DFT results

GGA-PBE gives trigonal TaSiC2 in P3m1 a N(E) within ~0.2 eV of E_F of 0.494 states/eV per atom and a Fermi-surface average of v_F of 3.253 10⁵ m/s.

r²SCAN predicts that CuBr2 in P4/mmm (remark: doubtful) has a N(E) within ~0.2 eV of E_F of 0.533 states/eV per atom.

GGA-PBEsol gives a sheet of W2TaS5Se a N(E) within ~0.2 eV of E_F of 0.323 states/eV per atom.

LAK predicts that SiSn in Pm-3m has a N(E) within ~0.2 eV of E_F of 0.507 states/eV per atom and a Fermi-surface average of v_F of 14.82 10⁵ m/s.